First-principles data

DD-r2SCAN gives the Si-Mg pair (SiAl–MgAl) in rhombohedral perovskite lanthanum aluminum oxide (most stable configuration of each charge state) (remark: rough, as the host's stress is far from linear; not checked against measurements) a pressure coefficient of the transition level's height above the valence band (+2/+1) of -9 meV/GPa and a pressure coefficient of the transition level's depth below the conduction band (+2/+1) of 0 meV/GPa.

HSE06 predicts that the K-Al pair (K_i–Al_Si) in quartz (silicon dioxide) (space group P3221, no. 154) (most stable configuration of each charge state) (remark: depends on the cell's size; not checked against measurements) has a pressure coefficient of the transition level's height above the valence band (+1/0) of 17 meV/GPa and a pressure coefficient of the transition level's depth below the conduction band (+1/0) of 89 meV/GPa.